gaseous PCl2(SH), name: dichloro(sulfanyl)phosphine / ωB97X-D3(BJ) / Hirshfeld charge on the P atom: 0.18 e / least positive Hirshfeld charge on one Cl atom: -0.10 e / most positive Hirshfeld charge on one Cl atom: -0.08 e / Hirshfeld charge on the sulfanyl ligand: 0.00 e
gaseous P(OEt)3⁺, doublet, cation of: triethoxyphosphine / ωB97X-D3(BJ) / Hirshfeld charge on the P atom: 0.56 e / Hirshfeld charge on each ethoxo ligand: 0.15 e / Hirshfeld spin population on the P atom: 0.57 / Hirshfeld spin population on each ethoxo ligand: 0.14
gaseous PCl2⁻, singlet, anion of: phosphorus dichloride / ωB97X-D3(BJ) / Hirshfeld charge on the P atom: -0.38 e / Hirshfeld charge on each Cl atom: -0.31 e
gaseous PCl4⁺, singlet, cation of: phosphorus tetrachloride / ωB97X-D3(BJ) / Hirshfeld charge on the P atom: 0.41 e / Hirshfeld charge on each Cl atom: 0.15 e
gaseous PF2⁻, singlet, anion of: phosphorus difluoride / ωB97X-D3(BJ) / Hirshfeld charge on the P atom: -0.46 e / Hirshfeld charge on each F atom: -0.27 e
gaseous PI2⁺, singlet, cation of: phosphorus diiodide / ωB97X-D3(BJ) / Hirshfeld charge on the P atom: 0.34 e / Hirshfeld charge on each I atom: 0.33 e
gaseous POCl3⁻, doublet, anion of: phosphoryl chloride / ωB97X-D3(BJ) / Hirshfeld charge on the P atom: 0.27 e / Hirshfeld charge on the O atom: -0.42 e / least positive Hirshfeld charge on one Cl atom: -0.32 e / most positive Hirshfeld charge on one Cl atom: -0.20 e / Hirshfeld spin population on the P atom: 0.34 / Hirshfeld spin population on the O atom: 0.04
gaseous PH(tBu)⁻, singlet, anion of: (tert-butyl)hydridophosphorus / ωB97X-D3(BJ) / Hirshfeld charge on the P atom: -0.53 e / Hirshfeld charge on the lone H on the central P: -0.08 e / Hirshfeld charge on the tert-butyl ligand: -0.39 e